When an O atom (bonded to 2 In, 1 Ga and 1 Zn; 3.37 Å from the defect) at interstitial H (charge +1; as a hydroxyl; nearest metals In at 2.5 Å, In at 2.7 Å, Ga at 2.7 Å, Ga at 2.9 Å and In at 3.1 Å) in non-crystalline InGaZnO₄ is calculated with LAK on r2SCAN geometries (remark: such values missed their lab check; a learned potential made the glass; the sign means little, as η is near 1), the C_Q (e²qQ/h) of ¹⁷O is -1.03 MHz.
We ran r²SCAN on an O atom (bonded to 3 Ga; 3.11 Å from the defect) at an O vacancy holding one H (charge +1; as H on metal; the missing O was bonded to 3 Ga; nearest metals Ga at 1.8 Å, Ga at 1.8 Å, Ga at 2.6 Å, Ga at 3.1 Å and Ga at 3.4 Å) in non-crystalline Ga₂O₃ (remark: such values missed their lab check; a learned potential made the glass; the sign means little, as η is near 1) and found that its C_Q (e²qQ/h) of ¹⁷O is 6.14 MHz and its asymmetry parameter η of the electric field gradient tensor is 0.97.
When the oxidation of the Si-Si linkage in SiH₂(OH)-Si(OH)₃ (a molecular model of silicon) in aqueous media with H₂O₂ as the oxidant (stepwise oxidative pathway, 1 M etchant, 3 added explicit waters) is calculated with ωB97M-V/SMD//B3LYP-D4 (remark: this method missed its lab check), the Gibbs free energy of association of the separated reactants into the reactant complex at 25 °C is 15.3 kJ/mol, the Gibbs energy of the addition intermediate at 25 °C measured from the isolated reactants is 77.8 kJ/mol, the second transition-state free energy at 25 °C for silicon–oxygen bond formation with hydrogen transfer and cleavage of the Si–Si and O–O bonds, referenced to infinitely separated reactants is 86.3 kJ/mol and the Gibbs free energy change from the separated reactants to the product complex at 25 °C is -575.9 kJ/mol.
When a loss peak (mostly the bend of NH bonded to two Si) in the infrared difference spectrum (after less before, reacting groups only, field normal to the surface, 20 cm-1 line width) of the step N-H* + Hf(OMe)4 → N-Hf(OMe)3* + MeOH on β-Si₃N₄(0001) surface terminated with 6.0 NH₂ and 6.0 NH per nm² (1.5 nm² per periodic cell) is calculated with r2SCAN+rVV10 (remark: not checked against measurements; the product may have lower forms), the infrared (IR) absorption intensity lost per simulation cell, as for one line of the same height is 31 km/mol.
When the reaction C2H2(g) → C2H2* (addition to dangling bonds; one C atom bonds to each site) at two neighbouring atoms of a step's edge (bare Si and bare Si) on otherwise H-terminated 4H-SiC(0001̄) with bilayer steps (in-plane supercell area 2.62 nm²) is calculated with ωB97M-V//r2SCAN+rVV10 (remark: not checked against measurements; a structure isn't fully relaxed; its electronic state is in doubt), the pre-reaction adsorption energy, negative when bound is -0.17 eV and the product energy referenced to the separated reactants is -4.41 eV.
When perovskite SrTiO3 with 1 La for Sr and 1 Ga for Ti in 8 formula units (one quasi-random cell, stress-free, space group P1, pseudocubic axes a ≤ b ≤ c) is calculated with PBEsol (remark: not checked against measurements; functionals disagree on how polar it is; omits the quantum motion that keeps real SrTiO3 non-polar; includes local shifts around the defects), the average polar displacement of Ti along a is 0.007 angstrom, the average polar displacement of Ti along b is 0.026 angstrom and the mean Ti polar displacement ⟨u_c⟩ is 0.018 angstrom.
When Ga_W in 2H-WSe₂ (P6₃/mmc) (optimal growth conditions for doping, Ga at -1.74 eV and W at -1.83 eV on a chemical-potential scale where the pure elements are 0) is calculated with r2SCAN+rVV10 with HSE06 band edges (remark: not checked against measurements), the E_f(q = +1, E_F = E_VBM) is 3.75 eV, the E_f(q = 0, E_F = E_VBM) is 3.53 eV, the E_f(q = -1, E_F = E_VBM) is 4.12 eV, the E_f(q = -2, E_F = E_VBM) is 5.19 eV, the E_f(q = -3, E_F = E_VBM) is 6.68 eV and the formation energy with the Fermi level at midgap is 3.37 eV.
When CO adsorbed on fluorinated rutile SnO2(110), with 4.7 terminal F and 4.7 bridging F per nm² (coverage 0.78 per nm², intact) is calculated with rev-vdW-DF2//r2SCAN+rVV10 (remark: not checked against measurements; depends on the slab's thickness), the binding energy to the surface (negative if bound) is -0.18 eV.
When Al(CH₃CH(CH₂)CH₃)2I on Al/Sc-terminated Al₃Sc(111) is calculated with detailed balance with unit sticking on r2SCAN+rVV10//rev-vdW-DF2 (remark: the same calculation in rev-vdW-DF2 missed its lab check on binding energies; an adsorbate has partly split; some starts fell apart, so it may be short-lived), the log10 k_des(200 °C) in s⁻¹ is -3.2, the log10 k_des(300 °C) in s⁻¹ is 0.6 and the log10 k_des(400 °C) in s⁻¹ is 3.3.
We ran DD-RSH-CAM on Co_W in tungstenite (WS₂) (P6₃/mmc) (remark: less sure for a partly filled d or f shell; this method missed its lab check) and found that its E(1−/0) - E_VBM is 0.45 eV, its E_CBM - E(1−/0) is 1.17 eV, its E(2−/1−) - E_VBM is 0.98 eV and its E_CBM - E(2−/1−) is 0.64 eV.
We ran rev-vdW-DF2//r2SCAN+rVV10 on the etch step *MoOCl2 + *Cl → MoOCl3(g) (the Mo is an adatom, and takes Cl from the terrace) on Mo(110) with 5.4 Cl per nm² on its terrace (1.12 nm² cell) (remark: not checked against measurements; a structure isn't fully relaxed) and found that its energy of reaction to the adsorbed products, desorption energy not included is 0.26 eV.
When SiH₃OH adsorbed on the W (110) facet is calculated with optB88-vdW//rev-vdW-DF2 (remark: the same calculation in rev-vdW-DF2 missed its lab check; some starts fell apart, so it may be short-lived), the ΔE_ads (negative for stable adsorption) is -2.60 eV and the formation energy w.r.t. H₂O(g) + SiH₄(g) + H₂(g) is -3.28 eV.
When slip by [001] on (100) in cubic CoAl (Pm3̄m) is calculated with RPBE on r2SCAN geometries (remark: not checked against measurements), the unstable stacking energy, atoms relaxed only perpendicular to the fault plane is 1996 mJ/m².
We ran HSE06 on Fe on Ti's site in anatase TiO2 (I41/amd) (charge +1, spin 3/2, about D2d symmetry, nucleus: Ti with 6 O at 1.91 to 2.01 Å, 3.8 Å from the atom with the most spin, mean of 4 alike) (remark: hardly checked against measurements for such a metal; a lower, rearranged state exists) and found that its principal value of A(⁴⁷Ti) with the smallest magnitude is -0.35 MHz, its intermediate-magnitude principal value of the ⁴⁷Ti hyperfine tensor is -0.36 MHz, its ⁴⁷Ti hyperfine matrix eigenvalue with the largest absolute value is -0.56 MHz and its core-polarization (CP) term of the ⁴⁷Ti contact hyperfine interaction is 0.05 MHz.
We ran r2SCAN-D4//ωB97X-D3(BJ) on the dissociation of gaseous AlH₂(SH) into AlH₂ and SH (remark: not checked against measurements) and found that its D_0 is 4.00 eV.
When V_O with added H near the a-SiO₂/a-InGaZnO₄ interface (5.6 Å into the a-SiO₂ from interface 1) is calculated with HISS (remark: one site in one model; the passivant doesn't stay bonded at the defect; an unsure charge correction; its depth differs with its charge; not checked against measurements), the dissociation energy for release of a free H atom, E_F = E_VBM of a-InGaZnO₄ is 5.95 eV and the energy required to remove the H atom to a free atom, with the Fermi level at midgap of amorphous InGaZnO₄ is 4.17 eV.